Computed values

The gallium–fluorine complex (GaMg–FO) in cubic magnesia (MgO) [Fm3̄m] (charge +1, spin 1/2, about C4v symmetry, nucleus: O with 6 Mg at 2.07 to 2.14 Å, 3.67 Å from the atom with the most spin, mean of 4 alike) was studied in PBEsol on HSE06 geometries (remark: this charge is never the stable one), where its isotropic part of the ¹⁷O hyperfine tensor equals -6.96 MHz, its axial component of the ¹⁷O hyperfine tensor, (A∥ − A_iso)/2 equals -0.46 MHz, its ¹⁷O quadrupole coupling constant equals -0.33 MHz and its spin density integrated over the atom's Voronoi cell equals 0.003 electrons. Within HSE06 + transition-state theory with r²SCAN prefactors, oxygen vacancy (V_O) in amorphous indium gallium oxide with In:Ga = 1:2 (simulation cell of 180 atoms, sample ID 1) (remark: a learned potential made the glass; not checked against measurements; a lower path may be missing) is found to have a log D_0 (base 10, D_0 in cm²/s) from the Arrhenius relation D = D_0 exp(-E_a/kT), q = +2, 100 to 400 °C of 0.0. The reaction Si-O + H2S → Si-SH + H-O of one molecule with one Si-O bond in fluorosilicate glass (SiOF) with 7% F (modelled as Si36F8O68) (at one 1.59 Å bond picked as typical, with the attacked Si bonded to 1 F and 3 O, and the leaving O to 2 Si at an angle of 153° to the bond) was studied in transition-state theory on r²SCAN+rVV10 (remark: not checked against measurements; the glass is a bond-switching model; may be several orders of magnitude too high; rough, as the saddle's unstable mode wasn't resolved; the attacked bond doesn't fully break; no tunnelling or back reaction), where its log10 of the first-order rate constant in s⁻¹ at 25 °C for a molecule adjacent to the bond equals -27.9 and its base-10 logarithm of the per-bond reaction rate in s⁻¹ under equilibrium with the gas phase (p = 1 bar, T = 25 °C) equals -31.2. The band of the O-H stretch of weakly hydrogen-bonded OH bonded to two Al (the lower in wavenumber of 2 such; one mode per cell) at the reacting site before the step O-SiMe3* + ZnEt2 → O-ZnEt* + SiMe3Et (earlier: SiMe3(NMe2) binds at O-H and loses NMe2 as HNMe2) on hydroxylated (0001) surface of α-Al₂O₃ at a bridging OH coverage of 15.3 nm⁻² (cell covering 1.4 square nanometres) was studied in rev-vdW-DF2, where its ⟨d⟩ of the stretching bonds equals 0.968 Å.